{"formula": "Nb3MoO8", "case": "sheet", "xc": "optB88-vdW", "remark": "doubtful: the cell and its end members may not have kept one structure", "alloy formation energy referenced to the corresponding MoO2 and NbO2 sheets [meV atom⁻¹]": 3.455}
{"formula": "CoZn", "sg": "P-6m2", "case": "(11-20) surface plane, slab thickness = 5.1 Å", "xc": "PET-OMat-S (machine-learned potential)", "surface energy γ [J/m^2]": 1.41}
{"formula": "Al2InGa3Sb6", "sg": "P31m", "case": "(10-10) surface plane, slab thickness = 13.1 Å", "xc": "DFT-PBEsol", "surface energy γ [J/m^2]": 0.51}
{"formula": "Si5C", "sg": "P3m1", "case": "(11-20) surface, 5.4 Å film", "xc": "DFT-r2SCAN", "WF [eV]": 4.99}
{"formula": "CdGe3S4", "sg": "R3m", "xc": "MACE-MPA-0 (machine-learned potential)", "B0 [GPa]": 20}
{"formula": "TaMo2ReS8", "sg": "Pmm2", "case": "substitutional Cl impurity at the S site (Cl(S)) (next to 1 Mo and 2 Ta), sublattice concentration 1/16", "xc": "rev-vdW-DF2", "electronic DOS in a window of about ±0.4 eV centered on the Fermi energy [states/eV per atom]": 0.364}
{"formula": "Na2NbSbO6", "sg": "R3", "xc": "DFT-PBE", "atomic volume [Å3/atom]": 13.5}
{"formula": "CdI2-type PdTe2", "case": "substitutional Cl impurity at the Te site (Cl(Te)), doped at 1 in 18, biaxially strained by +0.8% in the (0001) plane", "xc": "DFT-PBE", "ΔE_sub [eV]": -0.17}